Calculated properties

- ThPdSn (space group F-43m), As substituting for Sn, 12.5% As: DFT-PBEsol calculated maximum bandgap in the neighbourhood of the Fermi energy 0.269 eV, calculated energy of the lowest unoccupied state relative to the highest occupied state 0.000 eV
- Ni1 Si4 Ti1 (space group No. 166), neutral Ni on the Si site (10-fold site), 24-atom cell: DFT-PBE average outward movement of the atoms coordinating the defect site -0.024 Å, largest atomic shift in the host crystal 0.105 Å
- TiSiO4 (space group Cmmm): MACE-MPA-0+D3(BJ) (machine-learned potential) volume per atom 9.1 Å^3/atom
- L12 PdAu3 (space group Pm-3m): PET-MAD-S 1.6 (machine-learned potential) Voigt–Reuss–Hill shear modulus 28.82 GPa, Young's modulus E in the Hill approximation 79.99 GPa, ΔE_mix vs. Fm3̄m Au and Fm3̄m Pd -80.85 meV per atom
- CrSb2 (space group Pnnm), (001) surface, 6.3 Å film: DFT-PBE magnetic moment per atom 1.11 Bohr magnetons per atom
- Al1 Cu1 In1(110) slab (space group No. 69), 6.6 Å film: DFT-PBEsol surface energy 0.97 J/m^2
- cuprite-type Ag₂O(111) slab (space group No. 224), 10.7 Å film: DFT-PBE calculated lowest direct band-gap energy E_dir 0.451 eV [experiment: bulk Ag2O (Pn-3m): band gap = 1.2 eV (approximate value)]
- CoAg (space group P-6m2): MACE-MPA-0 (machine-learned potential) C44 34.65 GPa, Poisson's ratio νH in the Hill approximation 0.343, polycrystalline longitudinal elastic wave velocity vl 4.583 km/s, transverse acoustic velocity vT in polycrystalline form 2.240 km/s, elastic Debye temperature θD 305.7 K